DFT results

crystal & symmetry & case & method & formation energy from the elements [eV/atom] \\
\hline
NbV2C2 & R-3m & - & DFT-r2SCAN & -0.57 \\
Cu$_{2}$VO$_{5}$ & C2/m & - & DFT-r2SCAN & -1.45 \\
SbS2F6 & P-1 & - & r2SCAN+rVV10 & -1.92 \\
GaRhO$_{3}$ & R$\bar{3}$ & no spin & r2SCAN+U & -1.52 \\
Hf3MnRuAlO & F-43m & - & DFT-r2SCAN & -1.19 \\
TcAu2Tl5 & P21/m & - & DFT-r2SCAN & 0.00 \\
Sr$_{3}$NiO$_{5}$ & P4/mmm & - & r2SCAN+U & -2.33 \\
La$_{3}$As$_{4}$ & P$\bar{1}$ & - & r2SCAN+rVV10 & -1.52 \\
Sb$_{2}$SiTe$_{5}$ & R$\bar{3}$m & - & r2SCAN+rVV10 & -0.02 \\
CoAlCrBSe$_{6}$ & P$\bar{3}$ & - & r2SCAN+rVV10 & -0.55 \\
CoPd$_{5}$Te & P4/mmm & - & DFT-r2SCAN & -0.15 \\
YCrNbO$_{7}$ & P2$_{1}$/c & - & r2SCAN+rVV10 & -2.71 \\